Computed values

TaNbC [C2/m], point defect F_C, +1.5% (112̄0) epitaxial strain, dopant fraction 1/8 / DFT (PBE) (remark: doubtful) / substitution energy 1.01 eV
Ge₂SbAuTe₅ [P3m1], point defect Al_Ge (site 1 of 2), 1 in every 8 substituted / DFT (r2SCAN) (remark: doubtful: it includes the strain energy of another functional's geometry) / substitution energy -0.88 eV
ordered Hf₀.₂₅Zr₀.₇₅O₂ [Pmm2], point defect Nb_Zr (site 2 of 2), 1 in every 12 substituted / RPBE (remark: doubtful: it includes the strain energy of another functional's geometry) / substitution energy 3.21 eV
3C-carborundum [F4̄3m], point defect P_Si, 1 in every 16 substituted / PBE+D2 (remark: doubtful) / substitution energy 1.62 eV
CdTeMoO₆ [P4̄2₁m], point defect Zn_Cd, 1 in every 4 substituted / PET-OMAD-S+D3(BJ) (machine-learned potential) / substitution energy -0.45 eV
WZrSeTe3 [P3m1], Sb substituting for Zr, 1 in 4 / PET-MAD-S 1.6 (machine-learned potential) (remark: doubtful: it includes the strain energy of another functional's geometry) / substitution energy 3.90 eV
Cd₃Hg₃STe₅ [Cm], point defect Au_Hg (site 1 of 3), 1 in every 9 substituted / DFT (PBEsol) / substitution energy 0.80 eV
Pt₃PdSi₄ [Pm], point defect Al_Si (site 3 of 4), 1 in every 16 substituted / PET-OMat-S (machine-learned potential) / substitution energy -0.77 eV